Calculated properties

## m-ZrO2, N-for-O substitution adjacent to a N-for-O substitution, charge +3, spin 1/2, on the O site with 3 Zr at a mean 2.09 Å and the O site with 3 Zr at a mean 2.09 Å, about C1 symmetry, nucleus: Zr with 5 O at 2.01 to 2.13 Å and 2 N at 2.30 to 2.36 Å, 2.3 Å from the atom with the most spin
PBEsol on HSE06 geometries results
⁹¹Zr quadrupole coupling constant CQ: 51.2 MHz
Voronoi spin population of the atom: 0.091 electrons